Calculated properties

- NbPt2 in Fd-3m: DFT-PBEsol (remark: doubtful: two programs disagree under PBEsol) single-crystal elastic constant C11 390.9 GPa, ν_H 0.292, longitudinal wave speed c_L in a polycrystal 5.177 km s⁻¹
- hexagonal ZrO in P-62m: MACE-MPA-0 (machine-learned potential) single-crystal elastic constant C11 98.11 GPa, single-crystal elastic constant C12 185.6 GPa, single-crystal elastic constant C13 81.94 GPa, single-crystal elastic constant C33 359.1 GPa, single-crystal elastic constant C44 66.31 GPa
- LuCl3 in P63/m, on the lattice of NpCl3: SevenNet-l3i5 (machine-learned potential) single-crystal elastic constant C11 28.00 GPa, single-crystal elastic constant C12 8.59 GPa, single-crystal elastic constant C13 35.43 GPa, single-crystal elastic constant C33 32.83 GPa, single-crystal elastic constant C44 13.65 GPa
- TiBi2RuO6 in R3, no. 146: MACE-MPA-0 (machine-learned potential) single-crystal elastic constant C11 181.7 GPa, single-crystal elastic constant C12 169.0 GPa, single-crystal elastic constant C13 86.64 GPa, single-crystal elastic constant C33 127.5 GPa, single-crystal elastic constant C44 35.27 GPa
- Pt2NiAgAl6 in P3m1, no. 156: EAM (force field) single-crystal elastic constant C11 39.58 GPa, single-crystal elastic constant C12 105.5 GPa, single-crystal elastic constant C13 56.75 GPa, single-crystal elastic constant C33 132.9 GPa, single-crystal elastic constant C44 -5.65 GPa
- PbGe4 in R-3m, no. 166: PET-OMAD-S (machine-learned potential) single-crystal elastic constant C11 83.65 GPa, single-crystal elastic constant C12 32.26 GPa, single-crystal elastic constant C13 37.62 GPa, single-crystal elastic constant C33 88.81 GPa, single-crystal elastic constant C44 -7.15 GPa
- CsIF2 in P63/mmc, no. 194: PET-MAD-S 1.6 (machine-learned potential) single-crystal elastic constant C11 20.55 GPa, single-crystal elastic constant C12 9.26 GPa, single-crystal elastic constant C13 10.39 GPa, single-crystal elastic constant C33 18.24 GPa, single-crystal elastic constant C44 -1.73 GPa
- MgAuCl3 in R-3, no. 148: PET-OMAD-S (machine-learned potential) single-crystal elastic constant C11 36.05 GPa, single-crystal elastic constant C12 46.11 GPa, single-crystal elastic constant C13 -2.18 GPa, single-crystal elastic constant C33 31.17 GPa, single-crystal elastic constant C44 2.08 GPa
- ordered TiTaTe0.25Se0.75 in I4mm, no. 107: rVV10 (remark: doubtful) single-crystal elastic constant C11 213.0 GPa, single-crystal elastic constant C12 53.70 GPa, ν_H 0.254, longitudinal wave speed c_L in a polycrystal 3.606 km s⁻¹
- Na3AuS2 in R32, no. 155: MACE-MPA-0 (machine-learned potential) (remark: doubtful: the cell is unstable against strain in DFT) single-crystal elastic constant C11 33.32 GPa, single-crystal elastic constant C12 24.45 GPa, single-crystal elastic constant C13 18.99 GPa, single-crystal elastic constant C33 36.91 GPa, single-crystal elastic constant C44 -1.50 GPa
- BaBi2HfO6 in R3, no. 146: MACE-MPA-0 (machine-learned potential) (remark: doubtful: the cell is unstable against strain in DFT) single-crystal elastic constant C11 130.1 GPa, single-crystal elastic constant C12 135.1 GPa, single-crystal elastic constant C13 76.26 GPa, single-crystal elastic constant C33 109.5 GPa, single-crystal elastic constant C44 23.90 GPa
- Na2ZnSiSe4 in I-4, no. 82, at 2 GPa: PET-MAD-S 1.6 (machine-learned potential) single-crystal elastic constant C11 79.56 GPa, single-crystal elastic constant C12 33.47 GPa, single-crystal elastic constant C13 33.79 GPa, single-crystal elastic constant C33 32.70 GPa, single-crystal elastic constant C44 19.28 GPa
- Sb3S4 in R-3m: DFT (LDA) (remark: doubtful: the cell is unstable against strain in DFT) single-crystal elastic constant C11 67.97 GPa, single-crystal elastic constant C12 78.73 GPa, single-crystal elastic constant C13 37.00 GPa, single-crystal elastic constant C33 48.00 GPa, single-crystal elastic constant C44 24.70 GPa
- CsTaF6 (cesium hexafluorotantalate) in R-3m, no. 166: PET-MAD-S 1.6 (machine-learned potential) single-crystal elastic constant C11 21.80 GPa, single-crystal elastic constant C12 8.69 GPa, single-crystal elastic constant C13 9.63 GPa, single-crystal elastic constant C33 18.45 GPa, single-crystal elastic constant C44 5.70 GPa
- FrRb2NbTe4 in I-42m, no. 121: PET-MAD-S 1.6 (machine-learned potential) single-crystal elastic constant C11 24.73 GPa, single-crystal elastic constant C12 4.68 GPa, single-crystal elastic constant C13 3.76 GPa, single-crystal elastic constant C33 23.43 GPa, single-crystal elastic constant C44 -1.29 GPa
- MgPbBi2 in P4/mmm, no. 123: PET-OMat-S (machine-learned potential) single-crystal elastic constant C11 39.50 GPa, single-crystal elastic constant C12 46.70 GPa, single-crystal elastic constant C13 33.82 GPa, single-crystal elastic constant C33 63.03 GPa, single-crystal elastic constant C44 9.27 GPa
- HfTiNbGa in P4mm, no. 99, cell parameters taken from HfTiNbSn: PET-MAD-S 1.6 (machine-learned potential) single-crystal elastic constant C11 87.97 GPa, single-crystal elastic constant C12 91.01 GPa, single-crystal elastic constant C13 74.46 GPa, single-crystal elastic constant C33 122.8 GPa, single-crystal elastic constant C44 45.03 GPa
- AuZn2Sn in P4/mmm, no. 123: PET-MAD-S 1.6 (machine-learned potential) single-crystal elastic constant C11 70.91 GPa, single-crystal elastic constant C12 61.42 GPa, single-crystal elastic constant C13 62.02 GPa, single-crystal elastic constant C33 74.03 GPa, single-crystal elastic constant C44 -8.07 GPa
- Sc2FeTl4Sn2 in I4/mmm: DFT-r2SCAN (remark: doubtful: the cell is unstable against strain in DFT) single-crystal elastic constant C11 84.88 GPa, single-crystal elastic constant C12 42.49 GPa, single-crystal elastic constant C13 40.21 GPa, single-crystal elastic constant C33 75.80 GPa, single-crystal elastic constant C44 -2.88 GPa
- Hg7Al in Fm-3m, no. 225: PET-OMat-S (machine-learned potential) single-crystal elastic constant C11 19.30 GPa, single-crystal elastic constant C12 28.93 GPa, single-crystal elastic constant C44 -0.04 GPa
- LaCuP in P63/mmc, no. 194, cell parameters taken from LaPdP: PET-OMAD-S (machine-learned potential) single-crystal elastic constant C11 121.5 GPa, single-crystal elastic constant C12 33.43 GPa, single-crystal elastic constant C13 83.45 GPa, single-crystal elastic constant C33 71.61 GPa, single-crystal elastic constant C44 47.01 GPa
- HfTi3Ge2 in P-3m1: SevenNet-l3i5 (machine-learned potential) single-crystal elastic constant C11 124.3 GPa, single-crystal elastic constant C12 163.0 GPa, single-crystal elastic constant C13 72.76 GPa, single-crystal elastic constant C33 267.2 GPa, single-crystal elastic constant C44 18.97 GPa
- Pb3ZnTe4 in P-43m, no. 215: PET-OMat-S (machine-learned potential) single-crystal elastic constant C11 29.46 GPa, single-crystal elastic constant C12 26.03 GPa, single-crystal elastic constant C44 -9.62 GPa
- LaN2 in Fm-3m, no. 225: DFT-HSE06 (remark: doubtful: the cell is unstable against strain in DFT) single-crystal elastic constant C11 -193.7 GPa, single-crystal elastic constant C12 254.3 GPa, single-crystal elastic constant C44 43.11 GPa
- PtCuNi in P3m1, no. 156: SevenNet-0 (machine-learned potential) single-crystal elastic constant C11 293.3 GPa, single-crystal elastic constant C12 180.0 GPa, single-crystal elastic constant C13 109.5 GPa, single-crystal elastic constant C33 270.7 GPa, single-crystal elastic constant C44 -50.18 GPa
- TaAs (tantalum arsenide) in P63/mmc, no. 194: DFT-r2SCAN (remark: doubtful: the cell is unstable against strain in DFT) single-crystal elastic constant C11 175.0 GPa, single-crystal elastic constant C12 182.9 GPa, single-crystal elastic constant C13 34.37 GPa, single-crystal elastic constant C33 364.2 GPa, single-crystal elastic constant C44 12.28 GPa
- ZrSi5N8 in I-4: PET-OMAD-S (machine-learned potential) (remark: doubtful: the cell is unstable against strain in DFT) single-crystal elastic constant C11 219.0 GPa, single-crystal elastic constant C12 307.0 GPa, single-crystal elastic constant C13 181.1 GPa, single-crystal elastic constant C33 258.6 GPa, single-crystal elastic constant C44 110.1 GPa
- BaAl2TiO6 in P4/mmm, no. 123: SevenNet-0 (machine-learned potential) single-crystal elastic constant C11 262.1 GPa, single-crystal elastic constant C12 202.9 GPa, single-crystal elastic constant C13 114.2 GPa, single-crystal elastic constant C33 278.6 GPa, single-crystal elastic constant C44 -1110 GPa
- Ca2MgNi4Al3 in P-4m2, no. 115: MACE-MPA-0 (machine-learned potential) single-crystal elastic constant C11 108.0 GPa, single-crystal elastic constant C12 34.83 GPa, single-crystal elastic constant C13 59.47 GPa, single-crystal elastic constant C33 94.57 GPa, single-crystal elastic constant C44 -28.35 GPa
- Zr2Pt6B in Fm-3m: DFT-PBEsol (remark: doubtful: the cell is unstable against strain in DFT) single-crystal elastic constant C11 275.3 GPa, single-crystal elastic constant C12 214.3 GPa, single-crystal elastic constant C44 -265.9 GPa
- GeIn2Te4 in I-4: PET-MAD-S 1.6 (machine-learned potential) single-crystal elastic constant C11 26.22 GPa, single-crystal elastic constant C12 13.23 GPa, single-crystal elastic constant C13 17.49 GPa, single-crystal elastic constant C33 28.48 GPa, single-crystal elastic constant C44 -6.15 GPa
- ScAuS2 in R-3m: DFT-PBEsol (remark: doubtful: the cell is unstable against strain in DFT) single-crystal elastic constant C11 148.4 GPa, single-crystal elastic constant C12 88.60 GPa, single-crystal elastic constant C13 80.20 GPa, single-crystal elastic constant C33 103.6 GPa, single-crystal elastic constant C44 -88.39 GPa